Simulation summary

Q: What does a mean-field microkinetic model on r²SCAN+rVV10//rev-vdW-DF2 (worse than guessing on published processes) give for three-step thermal Rh ALD on Rh(111) with (ethylcyclopentadienyl)(1,5-cyclooctadiene)rhodium(I) first, O2 second and CH3OH last (doses: 10 Pa for 2 s then 100 Pa for 10 s then 100 Pa for 10 s, with 5 s purges, cod: 1,5-cyclooctadiene) (remark: this model missed its lab check; the model has no sink for the precursor's carbon, so any that stays limits growth; the slab's lower magnetic state isn't used; self-limited growth, with solid C favoured)?
A: The net GPC (Rh, 200 °C) is 0.81 atoms/nm².

Task: estimate the a mean-field microkinetic model on RPBE//rev-vdW-DF2 (worse than guessing on published processes) result for thermal ALD of RhSi on Si-terminated MnP-type RhSi(011) (axes b < a < c) from [RhCl(CO)2]2, then SiH2Cl2 (doses: 10 Pa for 2 s then 100 Pa for 10 s, with 5 s purges) (remark: this model missed its lab check; growth from the precursor alone may be false; the model has no sink for the precursor's carbon, so any that stays limits growth; some by-products' volatility is assumed; saturation is unsure, as dense layers rebuild the surface; self-limited growth, off the film's composition; the amount may depend on the film's assumed reach).
Answer: net GPC (Rh, 300 °C) 1.6 atoms/nm² and net GPC (Si, 300 °C) 1.0 atoms/nm²